Computed values

According to hybrid DFT (HSE06), Mg4V3O7 (space group R-3) has a highest magnetic moment on any atom of 2.19 μ_B, a saturation magnetization of 0.00 T and an E(lowest non-FM order) − E(FM) of -244 meV per magnetic atom.